DFT results

crystal & system & theory & remark & most stable defect charge state with the Fermi energy at the amorphous InGa₃Zn₂O₈ valence-band edge [e] & equilibrium charge state at E_F = E_C in a-InGa₃Zn₂O₈ [e] \\
\hline
extra O atom at an interstitial site near the amorphous Al₂O₃/amorphous InGa₃Zn₂O₈ interface & depth 0.2 Å in a-Al₂O₃ from interface 1, q = +1: 1 Ga and 1 O neighbours, q = -2: 2 Ga and 1 Zn neighbours & DFT-r2SCAN & one site in one model; shallow levels aren't counted; its depth differs with its charge & 1 & -2 \\